* ZnGa2Te2Se2 (P1): r2SCAN+rVV10 specific heat c_v at 298 K 0.269 J/g·K
* ordered ZnSnSb0.5P1.5 (C2): r2SCAN+rVV10 specific heat c_v at 298 K 0.313 J/g·K
* MgGa2Te4 (P-42m): r2SCAN+rVV10 specific heat c_v at 298 K 0.247 J/g·K
* Zn2MnO3 (Cc): r2SCAN+U specific heat c_v at 298 K 0.516 J/g·K
* CaCoTeO6 (C2): r2SCAN+U specific heat c_v at 298 K 0.498 J/g·K
* Ag3AuO2 (R-3m): r²SCAN specific heat c_v at 298 K 0.234 J/g·K
* RbAs (P2_12_12_1): r2SCAN+rVV10 specific heat c_v at 298 K 0.303 J/g·K
* calcium diselenite (CaSe2O5) (Pbcn): r²SCAN specific heat c_v at 298 K 0.553 J/g·K
* Sr3ZnCoO6 (C2/c): r2SCAN+U specific heat c_v at 298 K 0.467 J/g·K
* RbVO2(IO3)2 (P-1): r²SCAN specific heat c_v at 298 K 0.442 J/g·K
* Ba3Ta6Si4O26 (P-62m): r²SCAN specific heat c_v at 298 K 0.347 J/g·K
* Er2SiO4S (Cmce): r²SCAN specific heat c_v at 298 K 0.325 J/g·K
* Ba3Hf2O5S2 (I4/mmm): r²SCAN specific heat c_v at 298 K 0.286 J/g·K
* SrLaON (Pmma): r²SCAN specific heat c_v at 298 K 0.344 J/g·K
* zinc cyanamide (ZnCN2) (R-3m): r²SCAN specific heat c_v at 298 K 0.641 J/g·K
* C6H6Li2O6 (C2/m): r2SCAN+rVV10 specific heat c_v at 298 K 1.27 J/g·K
* La2ZrSe5 (Pnma): r2SCAN+rVV10 specific heat c_v at 298 K 0.251 J/g·K
* Ge5F12 (P21/c): r2SCAN+rVV10 specific heat c_v at 298 K 0.611 J/g·K
* RbVOF3 (Pbam): r2SCAN+U specific heat c_v at 298 K 0.592 J/g·K
* CuGaSeS (I2_12_12_1): r²SCAN specific heat c_v at 298 K 0.377 J/g·K
* Mn2CrTaO6 (R3): r2SCAN+U specific heat c_v at 298 K 0.441 J/g·K
* CaTi4O9 (P4/n): r²SCAN specific heat c_v at 298 K 0.682 J/g·K
* BiAs2S4 (P1): r2SCAN+rVV10 specific heat c_v at 298 K 0.331 J/g·K
* Na2HPO4·H2O (P-1): r²SCAN specific heat c_v at 298 K 1.01 J/g·K